DFT results

Within hybrid DFT (HSE06), Ge on Ga's site next to Mn on Ga's site in wurtzite GaN in P63mc (charge 0, spin 5/2, about C1 symmetry, nucleus: Ga with 4 N at 1.91 to 1.96 Å, 3.18 Å from the atom with the most spin, the lower in isotropic coupling's size of 2 such) is found to have a ⁶⁹Ga quadrupolar coupling constant C_Q of -9.31 MHz, an asymmetry parameter η of 0.32, a net unpaired spin inside the atomic Voronoi polyhedron of 0.007 electrons, an atomic s spin population ρ_s (PAW sphere) of 0.002 electrons, a p contribution to the site's PAW-sphere spin magnetisation of 0.002 electrons and a d contribution to the site's PAW-sphere spin magnetisation of 0.002 electrons.